DFT results

lithium chromium titanate (space group Pmc21, orthorhombic) / r²SCAN+U / largest atomic moment: 2.41 μB / magnetisation: 0.00 T / lead of parallel spins over the best other order: -8 meV per magnetic atom
chromium(III) oxide (space group R-3, rhombohedral) / r²SCAN+U / largest atomic moment: 2.47 μB / magnetisation: 1.39 T / lead of parallel spins over the best other order: 7 meV per magnetic atom [measured: Cr2O3 (corundum, R-3c): ordered moment 2.76 μB (for Cr)]
Na2CrMoN4 (space group I-4, tetragonal) / r²SCAN+rVV10 / largest atomic moment: 1.35 μB / magnetisation: 0.00 T / lead of parallel spins over the best other order: -2 meV per magnetic atom
Na8Fe2O7 (space group R-3) / DFT-r2SCAN / largest atomic moment: 3.54 μB / magnetisation: 0.00 T / lead of parallel spins over the best other order: -157 meV per magnetic atom